Calculated properties

## TaNb₂Au₃ (No. 123)
MACE-MPA-0 (machine-learned potential) results
shear modulus (Hill average): 69.82 GPa
Young's modulus (Hill average): 188.2 GPa
elastic constant C11: 295.1 GPa
elastic constant C12: 147.7 GPa
elastic constant C13: 172.3 GPa
elastic constant C33: 283.8 GPa

## TiVWN₃ (No. 174)
MACE-MPA-0 (machine-learned potential) results
shear modulus (Hill average): 176.8 GPa
Young's modulus (Hill average): 458.4 GPa
elastic constant C11: 653.0 GPa
elastic constant C12: 267.3 GPa
elastic constant C13: 211.8 GPa
elastic constant C33: 696.0 GPa

## Mg2Cd3SeTe4 (R3m)
PET-MAD-S 1.6 (machine-learned potential) results
shear modulus (Hill average): 12.96 GPa
Young's modulus (Hill average): 34.95 GPa
elastic constant C11: 59.42 GPa
elastic constant C12: 29.04 GPa
elastic constant C13: 26.15 GPa
elastic constant C33: 64.40 GPa

## Zr₃Nb₃Ir₂ (No. 25)
SevenNet-0 (machine-learned potential) results
shear modulus (Hill average): 35.51 GPa
Young's modulus (Hill average): 99.97 GPa
Poisson's ratio (Hill average): 0.407
longitudinal speed of sound in a polycrystal: 4.656 km/s
transverse speed of sound in a polycrystal: 1.839 km/s
elastic Debye temperature: 234.5 K

## Sc₂Fe₃Ir (No. 166)
r2SCAN results
remark: doubtful
shear modulus (Hill average): 78.85 GPa
Young's modulus (Hill average): 200.0 GPa
elastic constant C11: 238.2 GPa
elastic constant C12: 89.44 GPa
elastic constant C13: 89.59 GPa
elastic constant C33: 282.6 GPa

## BaSrCaTeO₆ (No. 8)
r2SCAN results
shear modulus (Hill average): 32.30 GPa
Young's modulus (Hill average): 88.85 GPa
Poisson's ratio (Hill average): 0.375
longitudinal speed of sound in a polycrystal: 5.366 km/s
transverse speed of sound in a polycrystal: 2.398 km/s

## Ga₆AlP₃Sb₄ (No. 160)
PBEsol results
shear modulus (Hill average): 34.92 GPa
Young's modulus (Hill average): 88.00 GPa
elastic constant C11: 110.2 GPa
elastic constant C12: 38.13 GPa
elastic constant C13: 31.29 GPa
elastic constant C33: 128.9 GPa

## ZrSe₂ (No. 12)
r2SCAN results
shear modulus (Hill average): 29.83 GPa
Young's modulus (Hill average): 73.13 GPa
Poisson's ratio (Hill average): 0.226
longitudinal speed of sound in a polycrystal: 4.000 km/s
transverse speed of sound in a polycrystal: 2.380 km/s

## Zr6SeS3 (Amm2)
rVV10 results
shear modulus (Hill average): 53.41 GPa
Young's modulus (Hill average): 131.6 GPa
highest zone-centre vibration of the computed cell: 299.0 cm⁻¹
energy of mixing from Zr3Se2 and Zr3S2 in the I4/mmm structure: 11.62 meV/atom
Poisson's ratio (Hill average): 0.232
longitudinal speed of sound in a polycrystal: 5.125 km/s

## Ba₂ScNaO₄ (No. 123)
LDA results
shear modulus (Hill average): 24.15 GPa
Young's modulus (Hill average): 65.68 GPa
elastic constant C11: 180.5 GPa
elastic constant C12: 44.10 GPa
elastic constant C13: 30.21 GPa

## W₃NbMo₂Ru₃Ni₃ (No. 2)
PBEsol results
shear modulus (Hill average): 124.5 GPa
Young's modulus (Hill average): 326.3 GPa
highest zone-centre vibration of the computed cell: 257.9 cm⁻¹
energy of mixing from WMoRuNi and WNbRuNi in the Pmmm structure: -3.808 meV/atom
Poisson's ratio (Hill average): 0.310
longitudinal speed of sound in a polycrystal: 5.854 km/s

## ordered W₀.₇₅Mo₀.₂₅Ge₀.₂₅Si₁.₇₅ (No. 99)
PET-MAD-S 1.6 (machine-learned potential) results
shear modulus (Hill average): 169.8 GPa
Young's modulus (Hill average): 395.0 GPa
elastic constant C11: 357.4 GPa
elastic constant C12: 112.7 GPa
elastic constant C13: 90.22 GPa
elastic constant C33: 462.9 GPa